DFT results

GeSe (space group F4̄3m, no. 216), at 2 GPa by SCAN (remark: doubtful: it includes the strain energy of another functional's geometry) -> enthalpy difference with respect to the B1 phase 392.3 meV/atom